First-principles data

According to HSE06 ΔSCF on r2SCAN+rVV10 geometries, a surface Hf atom (bonded to 6 O; 1.5 Å below the adsorbate-free surface's top heavy atom) beside reacted Zr(NMe2)4 (turned into C8H26N4Zr (with H2 from the slab, on O)) on monoclinic HfO2(001) hydroxylated to 7.6 bridged OH groups/nm² (coverage = 0.95/nm2) (remark: its lab check passed, but had no case like this; other products may be lower; less sure for a transition metal in a compound) has a Hf 4f7/2 CLS relative to the substrate component of -0.32 eV.